DFT results

r2SCAN+rVV10 run on PdHf₂S₆ (#164), species: S, start: crystal finished: mass that the first step gives off as S = 4.9 %